DFT results

Compound, Symmetry, System, Functional, Result
BiGaO3, P-1, "neutral Bi vacancy, 30-atom cell", DD-RSH-CAM, computed gap between the highest occupied and lowest unoccupied levels 4.127 eV; net spin magnetisation per cell 3 μB; maximum local spin moment 0.874 μB
double perovskite Ba2CdTeO6, -, "Vac(O)⁰, periodic cell with 30 atoms", DFT-HSE06, computed gap between the highest occupied and lowest unoccupied levels 0.523 eV
rhombohedral MgZn6O7, R3m, "Al(Zn) (site 2 of 6), Al doping level: 4.17%", DFT-HSE06, computed gap between the highest occupied and lowest unoccupied levels 0.000 eV
hexagonal BTO, P63/mmc, "Cu(Ti) (site 1 of 2), 1 out of 6", N12-SX, computed gap between the highest occupied and lowest unoccupied levels 0.000 eV; net spin magnetisation per cell 1 μB; maximum local spin moment 1.045 μB